- strontium tungstate, (010)-cut slab, thickness t ≈ 12 Å (ordered-cell indices): GGA-PBEsol lattice constant a 5.333 Å, lattice constant b 5.369 Å, mean distance to the nearest neighbour 1.897 Å, height between the outermost atoms 10.58 Å
- ZrVTe₄ (#10), two-dimensional (2D) nanosheet, 2-layer: rVV10 work function 5.14 eV
- Pd5SnSe (P4/mmm), Ge substituting for Sn, 1 in 4: BEEF-vdW (remark: doubtful: it includes the strain energy of another functional's geometry) substitution energy 0.76 eV
- K₄Ta₃BiO₁₂ (#229), titanium incorporated on the tantalum sublattice, sublattice concentration 1/6: PBEsol+U (remark: doubtful) net spin moment of the cell 0.232 μB, largest spin moment on one atom 0.017 μB
- ordered Ge₀.₈₁₂₅Si₀.₁₈₇₅ (#8), phosphorus incorporated on the silicon sublattice (site 2 of 3), sublattice concentration 1/12: GGA-PBEsol lattice constant a 6.905 Å, lattice constant b 3.984 Å, lattice constant c 26.00 Å, mean distance from the doped site to its 4 nearest neighbours 2.428 Å, change in volume per atom 0.223 %
- CsKSr₂STe₂ (#8): GGA-PBEsol bulk modulus 18 GPa
- gamma′-TiCo₃, hafnium incorporated on the titanium sublattice, sublattice concentration 1/8: PBEsol+DMFT largest lasting moment of a d shell in the paramagnet 0.386 μB, largest instantaneous moment of a d shell 1.617 μB
- PtAg₁₅ (#187), neutral silver vacancy (site 2 of 5), 32-atom cell, Pt-rich growth conditions: PET-OMat-S (machine-learned potential) formation energy 0.60 eV
- Y2PdAu3Ga4 (C222), Sn substituting for Ga (site 2 of 3), 1 in 12: r²SCAN lattice constant a 5.986 Å, lattice constant b 5.992 Å, lattice constant c 10.88 Å, mean distance from the doped site to its 4 nearest neighbours 2.736 Å, change in volume per atom 1.496 %
- Ca₃Pd₈Au (#160), copper incorporated on the gold sublattice, sublattice concentration 1/4: r²SCAN+SOC (remark: doubtful: it includes the strain energy of another functional's geometry) substitution energy 0.83 eV
- ordered Hf₀.₂₅Zr₀.₇₅Sb₀.₅As₀.₅ (#156), neutral antimony self-interstitial, 32 atoms per supercell: r²SCAN-L density of states within about 0.4 eV of the Fermi level 0.415 states/eV per atom
- Mg3Y3PdGa2 (P31m), La substituting for Y, 1 in 9: HSE density of states within about 0.4 eV of the Fermi level 0.570 states/eV per atom
- B₄P₂AsSb (#8): GGA-PBEsol longitudinal speed of sound in a polycrystal 8.211 km/s, transverse speed of sound in a polycrystal 5.244 km/s, elastic Debye temperature 721.4 K
- Nb3WMo2, (010) film, about 8 Å thick ({100} on the underlying tetragonal axes), with Ta for the outermost Mo: r²SCAN work function 3.80 eV
- Sc2C (P-3m1), V substituting for Sc, 1 in 18: PET-OMat-S (machine-learned potential) substitution energy 0.49 eV
- Pd₃Se (#63), (1 1 0) surface, d_slab = 4.5 Å: r²SCAN+SOC calculated band gap 0.00 eV